DFT results

| Compound | Symmetry | System | Functional | Remark | Result |
|---|---|---|---|---|---|
| HCHO/monolayer MoS₂, freestanding | - | 0.72 intact molecules per nm² | r2SCAN+rVV10 | not checked against measurements | adsorption energy (negative if bound) -0.19 eV |
| gas-phase dissociative electron attachment e⁻ + WO2Me → WO2⁻ + CH3 | - | - | B2GP-PLYP-D3(BJ)//ωB97X-D3(BJ) | not checked against measurements; spin-contaminated | thermochemical threshold energy at 0 K 1.44 eV |
| gas-phase dissociation La(tBu)Cl2 → La(tBu)Cl + Cl | - | - | r2SCAN-D4//ωB97X-D3(BJ) | not checked against measurements | bond dissociation energy at 0 K 5.34 eV |
| one CO molecule on free-standing pristine hexagonal bilayer SiO2 | - | - | rev-vdW-DF2 on r2SCAN+rVV10 geometries | r2SCAN+rVV10 missed its lab check on the few such cases measured | adsorption energy (in its physisorption well, negative if bound) -0.105 eV; energy relative to the free gas (in its well within the opening) 0.092 eV |
| amorphous InGaZnO4 of low density (4.75 g/cm³) | - | O atom (bonded to 1 In, 1 Ga and 1 Zn; 2.80 Å from the defect) at interstitial H (charge -1; as H on metal; nearest metals Ga at 1.6 Å, In at 2.9 Å, Zn at 2.9 Å, In at 3.1 Å and Zn at 3.1 Å) | r²SCAN | not checked against measurements; a learned potential made the glass; the structure isn't a minimum in HSE06; usually not the lowest form at this charge; includes a lasting rearrangement of the glass; without the cell's charged background, about 0.2 eV higher per unit of positive charge; with the core hole its sign may differ | initial-state O 1s binding-energy shift (relative to its element's mean in the defect-free film) -0.32 eV; initial-state O 1s binding-energy shift (relative to the same atom without the defect) -0.17 eV |
| (001)-oriented polar orthorhombic Hf₀.₅Zr₀.₅O₂ (space group Pca2_1) between short-circuited (110)-oriented molybdenum electrodes | - | 8 cation planes thick, ordered alloy, bcc Mo strained to fit the film, abrupt single-domain model, polarization counted from cubic fluorite, with 1/2 F added for each outermost cation at its top interface, polarized away from the top interface, at the interface that the polarization points away from | r2SCAN+rVV10 | not checked against measurements | areal density of contacts from the film's Zr to the electrode's Mo 11.4 per nm²; shortest length of contacts from the film's Zr to the electrode's Mo 3.16 Å; mean length of contacts from the film's Zr to the electrode's Mo 3.57 Å; areal density of contacts from the film's Hf to the electrode's Mo 10.1 per nm²; shortest length of contacts from the film's Hf to the electrode's Mo 3.25 Å; mean length of contacts from the film's Hf to the electrode's Mo 3.55 Å |
| wurtzite GaN | P63mc | interstitial Al, charge +3, no free-carrier scattering, 1e20 defects/cm³, averaged over directions | r2SCAN + T-matrix and Boltzmann transport | this method missed its lab check on dopants that give free carriers; the defect's scattering is probably a little low | lattice thermal conductivity at 300 K (free paths limited by boundaries to 20 nm) 12.7 W/(m K); lattice thermal conductivity at 300 K (free paths limited by boundaries to 100 nm) 22.5 W/(m K); lattice thermal conductivity at 300 K (free paths limited by boundaries to 1000 nm) 38.4 W/(m K) |
| Al₂Ti | Cmmm | chlorine interstitial, a < b setting | PBEsol + defect scattering theory | not checked against measurements; a host atom left its site as it relaxed | residual resistivity in the dilute limit (averaged over directions) 36.5 μΩ cm per at.% |